Computed values

isolated Au adatom on Ru(0001) under 1.5% biaxial tensile strain
functional: r²SCAN+rVV10
remark: the program warned about an electronic state
distance to the nearest Ru atom (at its lowest site): 2.68 Å
height above the clean surface's outermost atom (at its lowest site): 2.15 Å
Bader charge (at its lowest site): -0.28 e
magnitude of its Hirshfeld spin moment (at its lowest site): 0.00 μB
energy in the hcp hollow less that in the fcc hollow: -0.028 eV